At the DFT-r2SCAN level, Si substituting for Mo at the (211) twin boundary in C11b MoSi2 (substituting for Mo 1.1 Å from the boundary plane, one antisite atom per 0.85 nm²) (remark: not checked against measurements; the antisite atom relaxes over 1 Å off that site) shows a solute segregation energy, referenced to a substitutional site in bulk MoSi2 (negative values favour segregation) of -2.65 eV.
According to DFT-r2SCAN, Si substituting for Mo at the coincidence interface of tetragonal MoSi2(110) with β-Si3N4(0001) (substituting on the most open Mo site, one antisite atom per 0.53 nm², matched at 3:1 surface cells, rotated by 29.9°, Si3N4 strained by 3.1% and 2.8%) (remark: not checked against measurements; an idealized interface, with no sites tried inside the Si3N4; the two sides sheared, so it depends on the coverage) has a solute segregation energy, referenced to a substitutional site in bulk MoSi2 (negative values favour segregation) of -4.67 eV.